Calculated properties

Compound; Symmetry; Case; Method; Remark; Result
Ni2Al3; P-3m1, #164; freestanding (10-10) thin film (t = 1.8 nm), conduction along [0001] at 300 K, 16 layers of atoms, each face ending in aluminum; PBEsol on rescaled r2SCAN geometries; not checked against measurements; "ballistic conductance per unit width for a Fermi level shift of -0.2 eV 9.42 G₀/nm; ballistic conductance per unit width for a Fermi level shift of -0.1 eV 8.34 G₀/nm; ballistic conductance per unit width for a Fermi level shift of +0.1 eV 8.31 G₀/nm; ballistic conductance per unit width for a Fermi level shift of +0.2 eV 8.90 G₀/nm"
gaseous Al(tBu)3; -; name: tris(tert-butyl)aluminium; binary-encounter-Bethe (BEB) theory on G0W0 levels//ωB97X-D3(BJ); not checked against measurements; "electron-impact total ionization cross section (TICS) at 10 eV 0.567 Å²; electron-impact total ionization cross section (TICS) at 12 eV 1.70 Å²; electron-impact total ionization cross section (TICS) at 15 eV 5.81 Å²; electron-impact total ionization cross section (TICS) at 20 eV 15.2 Å²; electron-impact total ionization cross section (TICS) at 30 eV 28.3 Å²; electron-impact total ionization cross section (TICS) at 50 eV 38.2 Å²"
F on O's site in amorphous InGaZnO4; -; at an O site originally bonded to Ga at 2.02 Å, In at 2.11 Å, In at 2.16 Å, In at 2.29 Å; DD-PBE0; "a learned potential made the glass; not checked against measurements; one site in one model"; Fermi level, counted upwards from the conduction band minimum, at which the ion takes two electrons and parts into a neutral O vacancy and a distant ion (charge +1) 0.26 eV
GaN; -; Mn_Ga-B_Ga pair, charge +1, spin 3/2, about C1 symmetry, nucleus: Ga with 4 N at 1.93 to 2.00 Å, 3.25 Å from the atom with the most spin; HSE; the isotropic part lacks core polarization; "A_iso(⁶⁹Ga) 25.6 MHz; dipolar hyperfine coupling T(⁶⁹Ga) (A∥ = A_iso + 2T) 1.46 MHz"
monoclinic ZrO2; -; Cl_O-Ca_Zr pair, charge -1, on the O site with 3 Zr at 2.05 to 2.16 Å, atom: Cl with 4 Zr at 2.43 to 3.25 Å, 9 O at 2.62 to 3.03 Å and 1 Ca at 2.66 Å, part of the defect; HSE06 ΔSCF on r2SCAN geometries; such values missed their lab check, which had only other elements; Cl 2p core-level shift with respect to Cl_O in the +1 charge state -0.62 eV
SiO2(101) (α-cristobalite, 4.9 single silanols/nm²); -; "band of the bend of OH bonded to Si (mixed with the Si-O stretch of OH bonded to Si; motion of the slab's own bonds; the higher in wavenumber of 2 such; 2 modes per cell) at the reacting site after the step O-SiMe3* + MoO2Cl2 → O-MoO2Cl* + SiMe3Cl (earlier: SiMe3(NMe2) binds at O-H and loses NMe2 as HNMe2), cell area 1.6 nm²"; GGA-PBEsol; "not checked against measurements; the product may have lower forms"; infrared band strength per cell for out-of-plane polarisation 68 km/mol
rhombohedral LaAlO3; R-3c, #167; Mn_Al, spin state with total moment 4 μB for defect charge 0 and 5 μB for defect charge -1; DD-r2SCAN; such values missed their lab check; "vertical emission energy for radiative electron capture at charge state 0 0.81 eV; vertical photoionisation energy for electron release from charge state -1 3.80 eV; vertical emission energy for radiative capture of a hole by the defect in charge state -1 2.44 eV; vertical optical transition energy for hole ionization at q = 0 5.44 eV"
H loss from adsorbed AlH(CH3)2 to give Al(CH3)2* and H* on the Al/Rh termination of RhAl(110) in the presence of preadsorbed Rh (15.8 atoms nm⁻²); -; surface cell area 1.01 nm²; r2SCAN+rVV10//rev-vdW-DF2; "the same calculation in rev-vdW-DF2 missed its lab check on clean surfaces' barriers; a bond is so stretched that an adsorbate may be little more than its pieces; a pose with a barely broken bond is lower; an adsorbed state may be short-lived; it may split as it lands; the top lies below the separated reactants or products"; forward barrier Ea,fwd, referenced to the adsorbed reactant 0.05 eV
Al-site Ga near the a-Al2O3/a-InGaZn4O7 interface; -; site in the amorphous InGaZn4O7 film, 0.0 Å off interface 2, CN = 4 (O); HSE; "one site in one model; shallow levels aren't counted"; thermodynamically stable charge state for all Fermi levels in the gap of amorphous InGaZn4O7 0.00 e
bare (111)-oriented gold surface; -; ordered monolayer of the carboxylic acid C8H8O2 (R-COOH → RCOO* + ½ H2, R = benzyl), molecular coverage 3.92 nm⁻², 2 per periodic cell; r2SCAN+rVV10 on rev-vdW-DF2 geometries; "not checked against measurements; without the herringbone reconstruction"; "energy of reaction per attached molecule starting from the unfunctionalised substrate and the gas (negative if downhill) -0.34 eV; substrate work function before coating 5.30 eV"
initially bare ZrN(100) after substitution of 7.2 N/nm² by O; -; reaction N(surface) + H2O(g) + 1/2 H2(g) → O(surface) + NH3(g), 0.84 nm² surface cell; r2SCAN+rVV10; not checked against measurements; "average reaction energy from zero to this coverage -0.14 eV; ΔEr averaged over the coverage interval starting at 4.8 nm⁻² and ending at this coverage 0.16 eV"
a-InZnO (In:Zn = 1:2); -; "O atom (bonded to 1 In and 3 Zn; 2.73 Å from the defect) at an O vacancy (charge 0; the missing O was bonded to 1 In and 3 Zn; nearest metals Zn at 1.6 Å, In at 1.6 Å, Zn at 2.2 Å, Zn at 2.8 Å and In at 3.3 Å)"; LAK on r2SCAN geometries; "such values missed their lab check; a learned potential made the glass; it may ionize in a larger cell"; ¹⁷O C_Q -3.35 MHz